First-principles data

Compound, Symmetry, Functional, Density [g/cm³], Energy relative to competing phases [meV atom⁻¹], Cohesive energy (E_coh) [eV/atom], N(E_F) [per eV per atom]
TiNb2B4, Immm, r²SCAN, 6.44, 18, 6.97, 0.18